Calculated properties

crystal, system, theory, remark, energy of the transition state relative to the gas-phase reactant [eV], "energy of the transition state less that on the clean surface, both relative to the gas [eV]"
reaction Rh(EtCp)(cod)* → Rh(cyclo[CH2CH2CHCHCH2CHCHCH])(EtCp)* + H* on Rh(211) precovered with 1.1 (EtCp) per nm², "1.78 nm² cell, cod: 1,5-cyclooctadiene", optB88-vdW//rev-vdW-DF2, the same calculation in rev-vdW-DF2 missed its lab check on clean surfaces' barriers, -1.76, 0.86